Calculated properties

interfacial diffusion of Be along the Ti-terminated Rh(111)–TiN(111) coincidence boundary, 16:13 coincidence cell, rotation angle 13.9°, TiN strained by -0.4% and -0.4% | r²SCAN (remark: this method missed its lab check; an idealized interface) | barrier to beryllium migration by an interstitial or interstitialcy mechanism along [-101]: 1.62 eV | barrier to beryllium migration by an interstitial or interstitialcy mechanism along [1-21]: 1.62 eV